Calculated properties

- gas-phase reaction MoH2Cp2 + C6H5OH → MoH(OC6H5)Cp2 + H2, second reactant: a molecular model of a phenolic hydroxyl; surface modeled: an oxidised carbon mask, or a resist: r2SCAN-D4//ωB97X-D3(BJ) (remark: not checked against measurements) reaction enthalpy at 298 K -6.5 kJ/mol
- perovskite-structured CaTiO3, (001) thin film at a biaxial misfit strain of 0%, Pnma symmetry, a ≤ b in pseudocubic notation: PBEsol on r2SCAN+rVV10 geometries (remark: not checked against measurements) mean Born effective charge of O along a -3.14 e, mean Born effective charge of O along b -3.14 e, mean Born effective charge of O along c -3.14 e